Calculated properties

When the reaction O-H* + MoCl5 → O-MoCl4* + HCl at a full inhibitor layer of acetylacetone (enol) (bound by Hacac + OH* → C5H7O2* + H2O; 3.0 per nm²) on hydroxylated m-ZrO2(-111) with 4.5 bridging OH/nm² (1.33 nm² cell, gas at 10 Pa) is calculated with transition-state theory on r2SCAN+rVV10 (remark: not checked against measurements; an unconfirmed saddle; with estimated vibrations), the log10 of the reactive uptake coefficient at 400 °C is -13.9. When the gas-phase oxidative addition CoCp(CO) + H2 → CoH2Cp(CO) is calculated with transition-state theory with Eckart tunneling on ωB97M-V//ωB97X-D3(BJ) (remark: this method missed its lab check on rates; needs a change of spin, so may be far slower; overstated, as the saddle lies below the reactants; may be far slower at low pressure; a path in another spin may be far faster), the log10(k_∞/k_coll) at 100 °C on the singlet surface is -2.9, the log10(k_∞/k_coll) at 200 °C on the singlet surface is -3.3, the log10(k_∞/k_coll) at 300 °C on the singlet surface is -3.5 and the log10(k_∞/k_coll) at 400 °C on the singlet surface is -3.7. We ran transition-state theory on HSE06-D3(BJ)//r2SCAN+rVV10 on the reaction O-H* + Hf(NEtMe)4 → O-Hf(NEtMe)3* + HNEtMe (Hf(NEtMe)4 = tetrakis(ethylmethylamido)hafnium) on amorphous WO3 with 4.1 OH per nm² (a model of tungsten's native oxide) (1.46 nm² cell, gas at 10 Pa) (remark: r2SCAN+rVV10 missed its lab check on sticking probabilities; an upper limit; no saddle was found; one patch of a glass that a learned potential made) and found that its log10 of the reactive uptake coefficient at 250 °C is 0.0. When the gas-phase reaction CoCp(CO)2 + Si(NH2)4 → Co(NHSi(NH2)3)(CO)2 + CpH (second reactant: a molecular model of an amino group; surface modeled: silicon nitride) is calculated with transition-state theory with Eckart tunneling on ωB97M-V//ωB97X-D3(BJ) (remark: not checked against measurements; another of the model's groups binds in the highest saddle, which may lie too low; needs a change of spin, so may be far slower), the log_10 P_r (reaction probability per collision, triplet path, HPL, 100 °C) is -22.1, the log_10 P_r (reaction probability per collision, triplet path, HPL, 200 °C) is -18.5, the log_10 P_r (reaction probability per collision, triplet path, HPL, 300 °C) is -16.1 and the log_10 P_r (reaction probability per collision, triplet path, HPL, 400 °C) is -14.4. When the reaction HfCpCl3 → Hf(C5H5)Cl2* + Cl* (HfCpCl3 = trichloro(cyclopentadienyl)hafnium) at a full inhibitor layer of (dimethylamino)trimethylsilane (bound by SiMe3(NMe2) → SiC5H14N* + ½ H2; 2.0 per nm²), less one molecule per cell, on clean W(110) (1.48 nm² cell, gas at 10 Pa) is calculated with transition-state theory on r2SCAN+rVV10 (remark: not checked against measurements; an upper limit; with estimated vibrations), the log10 of the reactive uptake coefficient at 250 °C is 0.0. When the gas-phase oxidative addition MoCp(CO)(NO) + CH3OH → MoH(CH3O)Cp(CO)(NO) is calculated with transition-state theory with Eckart tunneling on ωB97M-V//ωB97X-D3(BJ) (ωB97X-V for some structures) (remark: this method missed its lab check on rates; may be far slower at low pressure), the log10 P_rxn (per collision, T = 100 °C, high-pressure limit) is -6.1, the log10 P_rxn (per collision, T = 200 °C, high-pressure limit) is -6.1, the log10 P_rxn (per collision, T = 300 °C, high-pressure limit) is -6.0 and the log10 P_rxn (per collision, T = 400 °C, high-pressure limit) is -5.9. When the gas-phase oxygen transfer Rh(acac) + N2O → RhO(acac) + N2 (acac: acetylacetonate) is calculated with transition-state theory with Eckart tunneling on ωB97M-V//ωB97X-D3(BJ) (remark: this method missed its lab check on rates; a ground state's spin is unsure), the log10 P_rxn (per collision, T = 100 °C, high-pressure limit) is -11.4, the log10 P_rxn (per collision, T = 200 °C, high-pressure limit) is -10.0, the log10 P_rxn (per collision, T = 300 °C, high-pressure limit) is -9.1 and the log10 P_rxn (per collision, T = 400 °C, high-pressure limit) is -8.4. We ran transition-state theory with Eckart tunneling on ωB97M-V//ωB97X-D3(BJ) on the gas-phase reaction HCl + Si(OCH3)(OSiH3)3 → Si(OH)(OSiH3)3 + CH3Cl (second reactant: a molecular model of a methoxy group; surface modeled: silica) (remark: not checked against measurements) and found that its log10 P_rxn (per collision, T = 100 °C, high-pressure limit) is -36.8, its log10 P_rxn (per collision, T = 200 °C, high-pressure limit) is -30.0, its log10 P_rxn (per collision, T = 300 °C, high-pressure limit) is -25.5 and its log10 P_rxn (per collision, T = 400 °C, high-pressure limit) is -22.4. We ran transition-state theory with Eckart tunneling on ωB97M-V//ωB97X-D3(BJ) on the oxidative addition RhCl(PF3)(g) + N2H4(g) → Rh(NH2)2Cl(PF3)(g) (remark: this method missed its lab check on rates; needs a change of spin, so may be far slower; may be far slower at low pressure; a path in another spin may be far faster) and found that its log_10 P_r (reaction probability per collision, triplet path, HPL, 100 °C) is -13.6, its log_10 P_r (reaction probability per collision, triplet path, HPL, 200 °C) is -11.8, its log_10 P_r (reaction probability per collision, triplet path, HPL, 300 °C) is -10.6 and its log_10 P_r (reaction probability per collision, triplet path, HPL, 400 °C) is -9.7. When the gas-phase ligand exchange Mo(CH2CHCH2)Cp(CO)2 + AlH3 → MoHCp(CO)2 + AlH2(CH2CHCH2) is calculated with transition-state theory with Eckart tunneling on ωB97M-V//ωB97X-D3(BJ) (remark: not checked against measurements; one step's saddle wasn't found in DFT; the pair may be trapped as a complex), the log10 P_rxn (per collision, T = 100 °C, high-pressure limit) is -14.4, the log10 P_rxn (per collision, T = 200 °C, high-pressure limit) is -11.6, the log10 P_rxn (per collision, T = 300 °C, high-pressure limit) is -10.3 and the log10 P_rxn (per collision, T = 400 °C, high-pressure limit) is -9.4. We ran transition-state theory on HSE06-D3(BJ)//r2SCAN+rVV10 on the reaction OH* + MeSH → SMe* + H2O (MeSH = methanethiol) on amorphous Al2O3 with 7.2 OH per nm² (1.11 nm² cell, gas at 10 Pa) (remark: r2SCAN+rVV10 missed its lab check on sticking probabilities; no saddle was found; one patch of a glass that a learned potential made; the slab has a lower form) and found that its log10 of the reactive uptake coefficient at 250 °C is -6.6. We ran transition-state theory with Eckart tunneling on ωB97M-V//ωB97X-D3(BJ) on the gas-phase reaction Si(CH3)3(OCH3) + SiF(OSiH3)3 → SiF(CH3)3 + Si(OCH3)(OSiH3)3 (second reactant: a molecular model of a fluoride; surface modeled: silica) (remark: not checked against measurements) and found that its log10 P_rxn (per collision, T = 100 °C, high-pressure limit) is -20.0, its log10 P_rxn (per collision, T = 200 °C, high-pressure limit) is -17.4, its log10 P_rxn (per collision, T = 300 °C, high-pressure limit) is -15.7 and its log10 P_rxn (per collision, T = 400 °C, high-pressure limit) is -14.5. When the reaction [C4H10O3P]* + Ru(chd)(CO)3 → [C4H10O3P]Ru(chd)(CO)2* + CO (Ru(chd)(CO)3 = tricarbonyl(1,3-cyclohexadiene)ruthenium) at a full inhibitor layer of butylphosphonic acid (bound by BuPO3H2 + OH* → PC4H10O3* + H2O; 3.4 per nm²), less one molecule per cell, on amorphous SiO2 with 4.1 OH per nm² (1.45 nm² cell, gas at 10 Pa) is calculated with transition-state theory on r2SCAN+rVV10 (remark: not checked against measurements; no saddle was found; one patch of a glass that a learned potential made; the products lie above the transition state; the slab has a lower form; with estimated vibrations), the log10 of the reactive uptake coefficient at 250 °C is -11.8. When the gas-phase protolysis BCl3 + N2H4 → BCl2NHNH2 + HCl is calculated with transition-state theory with Eckart tunneling on ωB97M-V//ωB97X-D3(BJ) (remark: this method missed its lab check on rates), the log10 P_rxn (per collision, T = 100 °C, high-pressure limit) is -5.2, the log10 P_rxn (per collision, T = 200 °C, high-pressure limit) is -5.0, the log10 P_rxn (per collision, T = 300 °C, high-pressure limit) is -4.9 and the log10 P_rxn (per collision, T = 400 °C, high-pressure limit) is -4.9. We ran transition-state theory with Eckart tunneling on ωB97M-V//ωB97X-D3(BJ) on the gas-phase oxidative addition Ru(tmm)(CO)2 + SiH2Cl2 → Ru(SiH2Cl)(tmm)Cl(CO)2 (tmm: trimethylenemethane) (remark: this method missed its lab check on rates; overstated, as the saddle lies below the reactants; may be far slower at low pressure; the pair may be trapped as a complex) and found that its log10 P_rxn (per collision, T = 100 °C, high-pressure limit) is -4.2, its log10 P_rxn (per collision, T = 200 °C, high-pressure limit) is -4.7, its log10 P_rxn (per collision, T = 300 °C, high-pressure limit) is -5.0 and its log10 P_rxn (per collision, T = 400 °C, high-pressure limit) is -5.2. When the reaction [C5H7O2]* + Mo(C6H6)2 → [C5H7O2]Mo(C6H6)* + C6H6 at a full inhibitor layer of acetylacetone (enol) (bound by Hacac → C5H7O2* + ½ H2; 3.4 per nm²), less one molecule per cell, on bare (100) face of TiN (1.78 nm² cell, gas at 10 Pa) is calculated with transition-state theory on r2SCAN+rVV10 (remark: not checked against measurements; a structure isn't fully relaxed; from a constrained structure, not a true saddle; the top may be a constrained point on the way into the layer; with estimated vibrations), the log10 of the reactive uptake coefficient at 250 °C is -15.6. We ran transition-state theory with Eckart tunneling on ωB97M-V//ωB97X-D3(BJ) on the gas-phase abstraction Ru(EtCp)2 + H → Ru(cyclo[C(CHCH3)CHCHCHCH])(EtCp) + H2 (remark: not checked against measurements) and found that its log10 P_rxn (per collision, T = 100 °C, high-pressure limit) is -5.4, its log10 P_rxn (per collision, T = 200 °C, high-pressure limit) is -4.8, its log10 P_rxn (per collision, T = 300 °C, high-pressure limit) is -4.3 and its log10 P_rxn (per collision, T = 400 °C, high-pressure limit) is -3.9. When the gas-phase ligand exchange Ti(N(CH3)2)4 + Si2H6 → TiH(N(CH3)2)3 + CH3N(CH3)SiH2SiH3 is calculated with transition-state theory with Eckart tunneling on ωB97M-V//ωB97X-D3(BJ) (remark: not checked against measurements), the log10 P_rxn (per collision, T = 100 °C, high-pressure limit) is -13.0, the log10 P_rxn (per collision, T = 200 °C, high-pressure limit) is -11.6, the log10 P_rxn (per collision, T = 300 °C, high-pressure limit) is -10.6 and the log10 P_rxn (per collision, T = 400 °C, high-pressure limit) is -9.9. We ran transition-state theory with Eckart tunneling on ωB97M-V//ωB97X-D3(BJ) on the gas-phase protolysis SiH2I2 + N2H4 → SiHI2NHNH2 + H2 (remark: this method missed its lab check on rates) and found that its log10 P_rxn (per collision, T = 100 °C, high-pressure limit) is -22.4, its log10 P_rxn (per collision, T = 200 °C, high-pressure limit) is -18.9, its log10 P_rxn (per collision, T = 300 °C, high-pressure limit) is -16.6 and its log10 P_rxn (per collision, T = 400 °C, high-pressure limit) is -14.9. We ran transition-state theory with Eckart tunneling on ωB97M-V//ωB97X-D3(BJ) on the gas-phase reaction Ru(C2H5)Cp(CO) + HOSiH2OSiH2OH → RuH(OSiH2OSiH2OH)(C2H5)Cp(CO) (second reactant: a molecular model of a pair of neighbouring silanols; surface modeled: silica) (remark: not checked against measurements; a proton relay through the neighboring OH wasn't searched, and can be far lower) and found that its log10 P_rxn (per collision, T = 100 °C, high-pressure limit) is -17.4, its log10 P_rxn (per collision, T = 200 °C, high-pressure limit) is -15.4, its log10 P_rxn (per collision, T = 300 °C, high-pressure limit) is -14.0 and its log10 P_rxn (per collision, T = 400 °C, high-pressure limit) is -13.0. We ran transition-state theory on optB88-vdW//r2SCAN+rVV10 on the reaction Mo(PhEt)2 → C16H19Mo* + H* (by C-H scission; Mo(PhEt)2 = bis(ethylbenzene)molybdenum) at a full inhibitor layer of butanethiol (bound by BuSH → C4H9S* + ½ H2; 5.9 per nm²) on bare Mo(110) (1.54 nm² cell, gas at 10 Pa) (remark: not checked against measurements; a structure isn't fully relaxed; from a constrained structure, not a true saddle; the inhibitors move aside, over an unknown barrier; with estimated vibrations) and found that its log10 of the reactive uptake coefficient at 250 °C is -43.3. When the metathesis reaction IrCl(CO)3 + Zn(C2H5)2 → Ir(C2H5)(CO)3 + Zn(C2H5)Cl in the gas phase is calculated with transition-state theory with Eckart tunneling on ωB97M-V//ωB97X-D3(BJ) (remark: not checked against measurements; overstated, as the saddle lies below the reactants), the log10 P_rxn (per collision, T = 100 °C, high-pressure limit) is -5.1, the log10 P_rxn (per collision, T = 200 °C, high-pressure limit) is -5.4, the log10 P_rxn (per collision, T = 300 °C, high-pressure limit) is -5.7 and the log10 P_rxn (per collision, T = 400 °C, high-pressure limit) is -5.8. We ran transition-state theory on rev-vdW-DF2//r2SCAN+rVV10 on the reaction SiMe3(NMe2) → C5H14NSi* + H* (by C-H scission; SiMe3(NMe2) = (dimethylamino)trimethylsilane) on bare C54-TiSi2(001) (1.57 nm² cell, gas at 10 Pa) (remark: this method missed its lab check on sticking probabilities; the slab has a lower form) and found that its log10 of the reactive uptake coefficient at 250 °C is -3.9. We ran transition-state theory on HSE06-D3(BJ)//r2SCAN+rVV10 on the reaction N-H* + MoCl5 → N-MoCl4* + HCl on amorphous Si3N4 with 4.3 NH2 and 4.3 NH per nm² (1.16 nm² cell, gas at 10 Pa) (remark: r2SCAN+rVV10 missed its lab check on sticking probabilities; its edge-sharing tetrahedra may be unusually reactive; one patch of a glass that a learned potential made; the slab has a lower form) and found that its log10 of the reactive uptake coefficient at 250 °C is 0.0.